Calculated properties

[r²SCAN+D3(BJ)] InGa7Se5S3 [P3m1]: electron effective mass = 0.19 m_e
[r2SCAN meta-GGA] Li₅AgSe₄ [C2/m, #12]: mean distance from the Se site to its 6 nearest neighbours = 2.575 Å
[GGA-PBEsol] Ti₂N₂S [Cmc2₁, #36]: volume = 17.7 Å³/atom
[DFT-LDA] Ca₃Ag₃AsP₂ [P-6, #174]: lowest optical phonon at the zone centre (negative if imaginary) = 77.81 cm⁻¹